| crystal | symmetry | case | theory | remark | result |
|---|---|---|---|---|---|
| Lu$_{4}$ZrAg$_{5}$ | No. 123 | [001]–[110] shear strain: +3.6% | MGGAC | - | N(E) within ~0.2 eV of E$_{F}$ 0.788 states/eV per atom |
| PdTl2F6 | P-3m1 | - | HSE06 hybrid DFT | - | computed band gap 2.9 eV |
| C$_{10}$H$_{24}$Cu$_{2}$N$_{4}$O$_{8}$ | No. 2 | under 2 GPa | PET-OMat-S+D3(BJ) (machine-learned potential) | not the ground state | softest optical mode frequency at q = 0 (negative if unstable) 27.79 cm⁻¹ |
| SrBi$_{2}$S$_{4}$ | No. 166 | - | r²SCAN+rVV10 | - | computed min. direct gap 1.389 eV |
| Sc$_{2}$InS | No. 166 | under uniaxial strain of -1.5% in the [1$\bar{1}$00] direction | GGA-PBEsol | - | volume 20 Å³ per atom |
| In$_{2}$HfZrF$_{10}$ | No. 8 | in the In$_{2}$ZrTiF$_{10}$ lattice | Hartree-Fock | - | computed min. direct gap 9.468 eV |
| TiGaBr$_{6}$ | No. 148 | - | r2SCAN meta-GGA | - | N(E) within ~0.2 eV of E$_{F}$ 0.299 states/eV per atom; arithmetic mean of the Voigt and Reuss shear moduli 21.12 GPa; Young's modulus (Voigt–Reuss–Hill average) 50.16 GPa; elastic stiffness c11 47.88 GPa; elastic stiffness c12 7.59 GPa; elastic stiffness c13 17.65 GPa |
| BaCaPb | No. 62 | - | ωB97X | - | computed band gap 3.9 eV |